MEAM (force field) predicts that cubic aluminum nitride (F-43m, #216) ((001) plane strained biaxially by -1%) has a ΔE vs. the undeformed cell of 1.292 meV atom⁻¹ and an average in-plane stress (σ_xx + σ_yy)/2 (tensile > 0) of -2.041 GPa.
r²SCAN predicts that IrCuAl4 (P4/mcc) (remark: without LO-TO splitting) has an ω_max(Γ) of 378 cm-1.
rVV10 gives Pt2Te2ClF3 (P1, #1) a mass per unit volume of 7.408 g cm⁻³, an average nearest-neighbour interatomic distance of 2.186 Å, a unit cell dimension a of 3.929 Å, a cell length b of 6.565 Å, a c-axis length of 6.738 Å and an avg. NN distance (Cl) of 2.458 Å.
PBEsol+D3(BJ) predicts that BaCu2Al (R-3m, #166) has an E_form of -0.12 eV/atom.